Calculated properties

compound  space group  functional  result
AuTe2S  Cm  vdW-DF3-opt2  density of states within about 0.2 eV of the Fermi level 0.419 states/eV per atom; mean Fermi velocity 5.782 10⁵ m/s
CuTiZr  Imma  DFT (PBEsol)  lowest optical phonon at the zone centre (negative if imaginary) -79.74 cm⁻¹
hexagonal diamond tin  -  DFT (PBEsol)  lowest optical phonon at the zone centre (negative if imaginary) 26.19 cm⁻¹
ZrNi3Si2  P6/mmm  PET-OMat-S (machine-learned potential)  elastic constant C44 86.29 GPa; Poisson's ratio (Hill average) 0.308; longitudinal speed of sound in a polycrystal 6.511 km/s; transverse speed of sound in a polycrystal 3.430 km/s; elastic Debye temperature 484.1 K